DFT results

GGA-PBE predicts that beta-Si3N4 (space group P63/m) (-1% uniaxial strain along [1-100]) has an average Poisson strain of 0.272 %. PBE+D3(BJ) gives 1T-platinum diselenide (-1.2% [11̄00] uniaxial strain) an average Poisson strain of 0.476 %. GGA-PBEsol gives tetragonal ScCu₂PS₂ (space group I4/mmm) (-2% [100] uniaxial strain) (remark: doubtful) an average Poisson strain of 0.682 %. GGA-PBEsol gives tetragonal PbTiO3 (space group P4mm) (-1.6% uniaxial strain along [110]) an average Poisson strain of 1.658 %. GGA-PBE gives rhombohedral Zr₃Si₃N₈ (space group R3) (+1.6% [0001] uniaxial strain) an average Poisson strain of -0.467 %. GGA-PBEsol gives rhombohedral ScInB₂O₆ (space group R3̄) (-1.2% [11̄00] uniaxial strain) an average Poisson strain of 0.433 %. GGA-PBE predicts that AgCu2Sb (space group P3m1) (-0.75% uniaxial strain along [11-20]) has an average Poisson strain of 0.352 %. DFT-LDA gives Pb2TiMnO6 (space group P4/mmm) (-2.4% uniaxial strain along [110]) an average Poisson strain of 0.697 %. GGA-PBE gives tetragonal Re₂MoO₉ (space group P4/mmm) (-3% [110] uniaxial strain) an average Poisson strain of 1.033 %. PBE+D3(BJ) gives rhombohedral BiSb₃S₃Te₃ (space group R3m) (-1% [100] uniaxial strain) an average Poisson strain of 0.339 %. GGA-PBEsol gives tetragonal RhCuAl₄ (space group I422) (+3.6% [001] uniaxial strain) an average Poisson strain of -0.949 %. GGA-PBEsol gives Sc2InAlN4 (space group R-3m) (-1% uniaxial strain along [0001]) an average Poisson strain of 0.196 %. DFT-LDA predicts that hexagonal WMo₃N₄ (space group P6̄m2) (+1% [11̄00] uniaxial strain) has an average Poisson strain of -0.236 %. DFT-LDA predicts that Pb3SnTi2O9 (space group Cm) (-0.5% uniaxial strain along [010]) (remark: doubtful: the cell may not be fully relaxed) has an average Poisson strain of 0.140 %. GGA-PBE predicts that YScO3 (space group P63/mmc) (-0.8% uniaxial strain along [1-100]) has an average Poisson strain of 0.272 %. GGA-PBEsol gives tetragonal HfZr₃O₈ (space group P4̄m2) (-1% [110] uniaxial strain) an average Poisson strain of 0.217 %. r2SCAN meta-GGA predicts that tetragonal Si₂C₃ (space group I4̄m2) (-1.2% [001] uniaxial strain) has an average Poisson strain of 0.290 %. r2SCAN meta-GGA gives hexagonal palladium(II) selenide (PdSe) (space group P6₃/mmc) (+1% [0001] uniaxial strain) an average Poisson strain of -0.389 %. GGA-PBE predicts that trigonal Cu₂InAlO₄ (space group P3̄m1) (-0.5% [0001] uniaxial strain) has an average Poisson strain of 0.186 %. GGA-PBEsol predicts that Hf3ZrO8 (space group I-42m) (+2% uniaxial strain along [001]) has an average Poisson strain of -0.206 %. r2SCAN meta-GGA gives tetragonal PdAu₃ (space group I4/mmm) (-1.5% [001] uniaxial strain) an average Poisson strain of 0.734 %. GGA-PBE gives Cd5SSe2Te2 (space group R3m) (-0.5% uniaxial strain along [0001]) an average Poisson strain of 0.148 %. GGA-PBE predicts that trigonal TiCrN₂ (space group P3m1) (+1.5% [0001] uniaxial strain) has an average Poisson strain of -0.567 %. GGA-PBEsol predicts that hexagonal Zr₃Al₃C₅ (space group P6₃/mmc) (+2% [0001] uniaxial strain) has an average Poisson strain of -0.339 %.